Computed values

We ran LDA on the orthorhombic NiGe(010) surface (Pnma, orthorhombic) (5.1 Å thick) and found that its work function φ is 4.8 eV. We ran PBE+D3(BJ) on a sheet of CuSnO₂ (P4mm, tetragonal) (layer count 1) and found that its work function φ is 4.9 eV.